First-principles data

formula	space group	case	theory	computed bandgap energy [eV]
BaLuO6Br	P312	at 3 GPa	DFT-r2SCAN	1.7